Computed values

C5H8N2O4S (space group No. 14) was studied in r2SCAN+rVV10, where its energy above hull (E_hull) equals 152 meV atom⁻¹, its cohesion energy equals 4.60 eV per atom and its D_calc equals 1.73 g/cm3.